First-principles data

According to rev-vdW-DF2, a 2D form of carbon (C) (bilayer, parallel stacking, C over C) (remark: doubtful) has an electron work function of 4.43 eV.
According to PBE+D3(BJ), a 2D form of tantalum disulfide (TaS₂) (bilayer, 0° twist, S at the hollow site) has an electron work function of 5.95 eV.
At the PBE level, a sheet of HfSeTe (two layers, parallel, Te over Te) (remark: doubtful) shows an electron work function of 4.86 eV.
At the LDA level, a sheet of HfSTe (two layers, turned 180°, Te over S) (remark: doubtful) shows an electron work function of 5.20 eV.